formula	symmetry	system	method	remark	result
Mn2Ta3	R-3m	-	SCAN	-	density of electronic states g(E) within roughly 0.2 eV on either side of the Fermi level 0.516 states/eV per atom
PdFe4Hf	F-43m	under +4.5% shear between [110] and [001]	hybrid DFT (HSE06)	-	density of electronic states g(E) within roughly 0.2 eV on either side of the Fermi level 0.479 states/eV per atom; DOS spin polarization near E_F -26.95 %; maximum atom-resolved spin moment 3.084 μB; E_strained − E_unstrained 7.368 meV per atom; shearing stress 3.707 GPa
ZrTaSi	P-62m	-	HSE12s	-	density of electronic states g(E) within roughly 0.2 eV on either side of the Fermi level 0.814 states/eV per atom
MgTa3	P4/mmm	-	DFT (LDA)	-	density of electronic states g(E) within roughly 0.2 eV on either side of the Fermi level 0.703 states/eV per atom; avg. Fermi velocity v_F 4.312 10⁵ m/s; modulus of rigidity (Hill average) 71.18 GPa; aggregate Young's modulus Y (VRH) 181.8 GPa; elastic constant C11 253.9 GPa; elastic constant C12 118.4 GPa
Zr2Bi	I4/mmm	on the lattice of Ti2Bi	rMS-RPBEl	-	density of electronic states g(E) within roughly 0.2 eV on either side of the Fermi level 0.747 states/eV per atom
Hf2N	Pnnm	-	DFT (PBEsol)	-	density of electronic states g(E) within roughly 0.2 eV on either side of the Fermi level 0.427 states/eV per atom; directionally averaged bare plasma frequency 3.950 eV; orientationally averaged ρλ figure of merit 15.31 10⁻¹⁶ Ω m²
Ti2MoNi	P4/mmm	-	rVV10	-	density of electronic states g(E) within roughly 0.2 eV on either side of the Fermi level 0.958 states/eV per atom; avg. Fermi velocity v_F 2.906 10⁵ m/s
MoWTaTi	Pm	-	HSE12s	-	density of electronic states g(E) within roughly 0.2 eV on either side of the Fermi level 0.766 states/eV per atom; avg. Fermi velocity v_F 4.505 10⁵ m/s
Au4Ti	I4/m	+2.4% (110) biaxial strain	hybrid DFT (HSE06)	doubtful: the average over energy may be far from the value at the Fermi level itself, and can even change the other way	density of electronic states g(E) within roughly 0.2 eV on either side of the Fermi level 0.389 states/eV per atom
Hf2RuNi	P4/mmm	on the lattice of Hf2RuRh	MS-PBEl	-	density of electronic states g(E) within roughly 0.2 eV on either side of the Fermi level 0.716 states/eV per atom; avg. Fermi velocity v_F 3.920 10⁵ m/s
CaLaSi2	Pmc21	-	hybrid DFT (HSE06)	doubtful: the k-mesh, or the interpolation on it, may be too coarse	density of electronic states g(E) within roughly 0.2 eV on either side of the Fermi level 0.534 states/eV per atom
Sn3AgAu4	Pmm2	+2% strain applied along the [001] axis	PBEsol+D3(BJ)	-	density of electronic states g(E) within roughly 0.2 eV on either side of the Fermi level 0.387 states/eV per atom
RuHfZr	I4mm	-	WC	-	density of electronic states g(E) within roughly 0.2 eV on either side of the Fermi level 1.004 states/eV per atom; avg. Fermi velocity v_F 3.133 10⁵ m/s
Zr3Sb	Pm-3m	-	HISS	-	density of electronic states g(E) within roughly 0.2 eV on either side of the Fermi level 1.034 states/eV per atom; avg. Fermi velocity v_F 3.060 10⁵ m/s
CV2	P-3m1	-2.4% strain applied along the [11-20] axis	rVV10	-	density of electronic states g(E) within roughly 0.2 eV on either side of the Fermi level 0.500 states/eV per atom; E_strained − E_unstrained 7.364 meV per atom; uniaxial stress (+ tensile, − compressive) -8.760 GPa
Ni4AlCa	F-43m	-	HSEsol	-	density of electronic states g(E) within roughly 0.2 eV on either side of the Fermi level 0.443 states/eV per atom